DFT results

When a freestanding 6-cation-layer (100) slab cleaved from bulk C2/m β-Ga$_2$O$_3$ (p(2×1), bare surfaces, 1 In_Ga per 35 Å² cell in the first subsurface cation layer, hkl on a = 12.2, b = 3.0, c = 5.8 Å) is calculated with one-shot HSE06 on r²SCAN+rVV10 orbitals and geometries (remark: not checked against measurements), the solution energy (taking up bixbyite In2O3 and giving off β-Ga2O3) is 0.218 eV per In.